Calculated properties

Compound & Symmetry & System & Method & Nearest-neighbour Cu–Te distance, charge state +1 [Å] \\
\hline
BiSbTe3 & P2/m & copper in an interstitial position (Cu_i), alloy with ordered site occupancies & HSE06 & 2.60 \\